LiNiAs (space group Pnma); r2SCAN meta-GGA; lowest optic-mode frequency ω_opt,min: 85 cm-1; highest Γ-point phonon frequency without LO–TO splitting: 363 cm-1; RMS phonon frequency: 237 cm-1